DFT results

| Crystal | System | Theory | Remark | Result |
|---|---|---|---|---|
| bcc Mo bicrystal containing interstitial O at an asymmetric Σ75 boundary, (3 -4 0)∥(2 -11 10), misoriented by 52.2° | site ranked 3 of 142 from the most stable by a learned potential, 0.67 solute atoms per nm² | PBEsol + Landauer transport | the same calculation in r2SCAN missed its lab check on pure metals' clean boundaries | added area-specific resistance vs. the undoped boundary 0.022 fΩ m²; area-specific resistance 0.928 fΩ m²; average probability that an electron coming from the (3 -4 0) grain is reflected 53.4 %; average probability that an electron coming from the (2 -11 10) grain is reflected 52.7 %; area-normalized Landauer conductance 0.5713 ×10¹⁵ S/m² |
| interstitial B at the Σ7 (321)[-111] symmetric tilt grain boundary in CsCl-type NiAl | 3.26 solute atoms per nm² | LAK + Landauer transport | the same calculation in r2SCAN missed its lab check on pure metals' clean boundaries; may not be converged | added area-specific resistance vs. the undoped boundary -0.095 fΩ m²; area-specific resistance 0.695 fΩ m²; mean electron reflectance 42.1 %; area-normalized Landauer conductance 0.6054 ×10¹⁵ S/m² |